DFT results

Compound; Space group; Method; Bulk modulus B0 [GPa]
Be2ZrTiTe2; Amm2, No. 38; r²SCAN+rVV10; 50
LiBiO2(OH)2; C2/c, No. 15; r²SCAN+D4; 52
TiGaSb; P4/nmm, No. 129; DFT-r2SCAN; 93
NiPdAl3; P3m1, No. 156; DFT-r2SCAN; 142
CsMgSiTe3; P-31m, No. 162; r²SCAN+rVV10; 28
YSnS2I; Pnma, No. 62; r²SCAN+rVV10; 21
YGe3; Cmcm, No. 63; DFT (LDA); 89
KFe12Sn3Sb3; P-62m, No. 189; DFT-r2SCAN; 65
ZnV2Si21O48; C2, No. 5; r²SCAN+rVV10; 38
Zr4SnB2N2; P-6m2, No. 187; DFT-PBEsol; 196
TiCoSi; Pnma, No. 62; DFT-PBEsol; 198
HgZnBeTe3; Imm2, No. 44; r²SCAN+rVV10; 52
Nb3Rh8Pd5; C2/m, No. 12; DFT-r2SCAN; 240
Mo2ReSi6; I4/mmm; DFT-r2SCAN; 227
MgHg4SeS4; P2_1, No. 4; r²SCAN+rVV10; 59
CsLi3Ba4Sb3; P-6m2; r²SCAN+rVV10; 14